Computed values

GaSb-I, Al(i) center, with the pure elements as reservoirs | HSE06 (remark: an unsure finite-size correction; a lower state may be missing; not checked against measurements) | formation energy with the Fermi level at midgap 2.25 eV | stable charge state q at midgap E_F 1 e | formation energy E_f of the defect with charge +1 for a Fermi level at the top of the valence band 1.81 eV
amorphous In-Ga-Zn-O (In:Ga:Zn = 4:1:1), O atom (bonded to 2 In and 1 Ga; 3.98 Å from the defect) at an O vacancy holding one H (charge -1; as H on metal; the missing O was bonded to 2 In and 1 Ga; nearest metals In at 1.7 Å, In at 1.8 Å, In at 2.1 Å, In at 3.0 Å and In at 3.6 Å) | LAK on r²SCAN geometries (remark: such values missed their lab check; a learned potential made the glass; it may ionize in a larger cell; metals trap two of the electrons, and in HSE06 such forms are almost never as stable as charge +1) | oxygen-17 quadrupolar coupling C_Q 4.55 MHz
supported Ta_5 cluster on bare TiN(100), lowest flat-lying form | r²SCAN+rVV10 (remark: the program warned about an electronic state) | r_min(Ta-Ta) within the cluster 2.55 Å | distance to the nearest surface N atom 1.97 Å | cluster charge by Bader (QTAIM) partitioning 0.89 e | sum of the Hirshfeld spin moments of the cluster atoms 2.3 μ_B | adhesion energy relative to the free cluster frozen in its supported geometry (positive = bound) 16.37 eV
monoclinic (P21/c) ZrO2 with Al on 3.12% of the cation sites, Y on 3.12% of the cation sites and compensating vacancies on 1.56% of the O sites, stress-free, one quasi-random Zr30AlYO63 cell | r2SCAN | average clamped static dielectric constant 20.0 | smallest principal component of the clamped static dielectric tensor 17.1 | middle eigenvalue of the static dielectric tensor at fixed strain 21.0 | largest principal static ε_r at constant strain 22.0
amorphous In-Ga-Zn-O (In:Ga:Zn = 2:1:1), O atom (bonded to 3 In; 3.59 Å from the defect) at an O vacancy (charge 0; the missing O was bonded to 3 In and 1 Zn; nearest metals Zn at 1.8 Å, In at 1.9 Å, In at 2.1 Å, In at 2.2 Å and In at 3.6 Å) | LAK on r²SCAN geometries (remark: such values missed their lab check; a learned potential made the glass; includes a lasting rearrangement of the glass) | oxygen-17 quadrupolar coupling C_Q 3.36 MHz
elementary step CH3C* → CH3* + C* on TaSi2(10-12) with Si termination | harmonic transition-state theory on RPBE//rev-vdW-DF2 (remark: the surface itself rearranges) | log10 of the forward rate constant in s⁻¹ at 200 °C -7.8 | log10 of the forward rate constant in s⁻¹ at 300 °C -4.0 | log10 of the forward rate constant in s⁻¹ at 400 °C -1.4 | common logarithm of the rate constant of the back reaction in s⁻¹ per site, at 300 °C and unit coverages 1.3
α-cristobalite SiO2(101) with 4.9 single silanols per nm², reaction O-WF5* + BEt3 → O-WEtF4* + BEt2F (ligand swap with a co-reactant; following O-H* + WF6 → O-WF5* + HF; the grafted W is bonded to one O of the surface), 1.63 nm² cell | ωB97M-V//r²SCAN+rVV10 (remark: not checked against measurements) | ΔE‡ (from the adsorbed state) 1.34 eV | transition state energy with respect to the isolated reactants 0.72 eV | reverse reaction barrier relative to the adsorbed product state 1.19 eV | E_a,overall incl. desorption (largest energy increase from any state to a later one) 1.34 eV
CH3C* on Al/Sc-terminated Al3Sc(111) | rev-vdW-DF2 | adsorbate net charge from Bader charge analysis -1.80 e | ΔWF on adsorption, 1.16 nm² per adsorbate -0.14 eV | highest harmonic vibrational frequency of the adsorbate 2974 cm⁻¹
step Si2H6* + F* → SiH3SiH2* + HF* on Mo(110) with a preadsorbed F coverage of 10.7 nm⁻², 1.12 nm² cell | r²SCAN+rVV10//rev-vdW-DF2 (remark: the same calculation in rev-vdW-DF2 missed its lab check on clean surfaces' barriers; the layer rearranges into a higher form than its reference, and a lower one may exist; an adsorbed state may be short-lived; it may split as it lands; the layer has a lower arrangement that the search missed; a lower minimum lies just before the saddle) | transition-state energy relative to the separately adsorbed reactants 0.92 eV
extra calcium atom in a bond-switched, ordinary-density glassy SiO2 model, charge 0, mean over cells' lowest sites | r2SCAN (remark: this method missed its lab check; the glass is a bond-switching model) | separation of the calcium atom from its closest neighbor 2.09 Å
one Re atom on free-standing pristine monolayer 1H-MoTe2 | rev-vdW-DF2 on r²SCAN+rVV10 geometries (remark: not checked against measurements; a trap on the path costs more to leave) | energy barrier for passing through the monolayer from the landing site 0.00 eV
amorphous Al2O3 with 7.2 OH groups/nm², surface O atom (bonded to H and 2 Al; donating an H bond to O; 2.5 Å below the adsorbate-free surface's top heavy atom) beside intact adsorbed SiHCl3, coverage 0.90 per nm² | HSE06 ΔSCF on r²SCAN+rVV10 geometries (remark: its lab check passed, but had no case like this; one small patch, and a learned potential made the glass; the surface is metastable, as it has a lower form; at best metastable, as a reacted form is lower; a bond of the surface opens) | O 1s BE (vs. E_vac of the adsorbate-free surface, one-point calibration to experiment) 537.91 eV | O 1s binding energy shift relative to the substrate peak 1.92 eV